{"formula": "gas-phase dissociative electron attachment e⁻ + RhCp(NH3) → Rh(NH3)⁻ + Cp", "xc": "r²SCAN-D4//ωB97X-D3(BJ)", "remark": "not checked against measurements", "thermochemical threshold energy at 0 K [eV]": 3.10}
{"formula": "gas-phase ion-pair formation e⁻ + ZrCp2Cl2 → ZrCp2Cl⁺ + Cl⁻ + e⁻", "xc": "ωB97M-V//ωB97X-D3(BJ)", "remark": "not checked against measurements", "thermochemical threshold energy at 0 K [eV]": 6.89}
{"formula": "gas-phase ion-pair formation e⁻ + TeMe(NCO) → Te(NCO)⁻ + CH3⁺ + e⁻", "xc": "ωB97M-V//ωB97X-D3(BJ)", "remark": "not checked against measurements", "thermochemical threshold energy at 0 K [eV]": 9.51}
{"formula": "gas-phase dissociative electron attachment e⁻ + AlEt → Al⁻ + C2H5", "xc": "ωB97M-V//ωB97X-D3(BJ)", "remark": "not checked against measurements", "thermochemical threshold energy at 0 K [eV]": 2.50}
{"formula": "gas-phase ion-pair formation e⁻ + Te(NH2)(NEtMe) → Te(NH2)⁻ + NEtMe⁺ (rearranged) + e⁻", "xc": "ωB97M-V//ωB97X-D3(BJ)", "remark": "not checked against measurements", "thermochemical threshold energy at 0 K [eV]": 5.44}
{"formula": "gas-phase dissociative ionization e⁻ + IMe → C5H7N2 (SMILES [CH2]n1[c-][n+](C)cc1) + H⁺ + 2 e⁻", "case": "parent molecule: 1,3-dimethylimidazol-2-ylidene", "xc": "r²SCAN-D4//ωB97X-D3(BJ)", "thermochemical threshold energy at 0 K [eV]": 17.42}
{"formula": "gas-phase ion-pair dissociation e⁻ + SiF₂BrI → SiF₂I⁺ + Br⁻ + e⁻", "xc": "PBE0-D3(BJ)//ωB97X-D3(BJ)", "remark": "not checked against measurements", "thermochemical threshold energy at 0 K [eV]": 8.90}
{"formula": "the gas-phase ion-pair formation e⁻ + VO(OH)3 → VO(OH)2⁺ + OH⁻ + e⁻", "xc": "PBE0-D3(BJ)//ωB97X-D3(BJ)", "remark": "not checked against measurements", "thermochemical threshold energy at 0 K [eV]": 11.20}
{"formula": "the gas-phase dissociative ionization e⁻ + MoCl5(AsH3) → MoCl5⁺ + AsH3 + 2 e⁻", "xc": "PBE0-D3(BJ)//ωB97X-D3(BJ)", "remark": "not checked against measurements", "thermochemical threshold energy at 0 K [eV]": 9.66}
{"formula": "gas-phase dissociative ionization e⁻ + Ru(Me-amd)2(CO) → Ru(Me-amd)2 + CO⁺ + 2 e⁻", "case": "Me-amd: N,N'-dimethylacetamidinato", "xc": "PBE0-D3(BJ)//ωB97X-D3(BJ)", "remark": "not checked against measurements", "thermochemical threshold energy at 0 K [eV]": 15.86}
{"formula": "dissociative electron attachment to gas-phase MgCl(OH) producing MgCl⁻ and OH", "xc": "B2GP-PLYP-D3(BJ)//ωB97X-D3(BJ)", "remark": "not checked against measurements", "thermochemical threshold energy at 0 K [eV]": 3.11}
{"formula": "gas-phase ion-pair formation e⁻ + SiMe3(NH2) → SiMe2(NH2)⁺ + CH3⁻ + e⁻", "xc": "PBE0-D3(BJ)//ωB97X-D3(BJ)", "remark": "not checked against measurements", "thermochemical threshold energy at 0 K [eV]": 9.54}
{"formula": "gas-phase dissociative electron attachment e⁻ + SeMe(SH) → Se(SH)⁻ + CH3", "xc": "PBE0-D3(BJ)//ωB97X-D3(BJ)", "remark": "not checked against measurements", "thermochemical threshold energy at 0 K [eV]": 0.48}
{"formula": "the gas-phase dissociative electron attachment e⁻ + SiF(OH)2 → Si(OH)2 + F⁻", "xc": "ωB97M-V//ωB97X-D3(BJ)", "remark": "not checked against measurements", "thermochemical threshold energy at 0 K [eV]": 1.03}
{"formula": "gas-phase dissociative ionization e⁻ + Mg(EtCp)2 → Mg(EtCp) + EtCp⁺ + 2 e⁻", "xc": "r²SCAN-D4//ωB97X-D3(BJ)", "remark": "not checked against measurements; a ground state's spin is unsure", "thermochemical threshold energy at 0 K [eV]": 10.99}
{"formula": "gas-phase ion-pair dissociation e⁻ + AlH(NH₂) → Al(NH₂)⁺ + H⁻ + e⁻", "xc": "ωB97M-V//ωB97X-D3(BJ)", "remark": "not checked against measurements", "thermochemical threshold energy at 0 K [eV]": 9.33}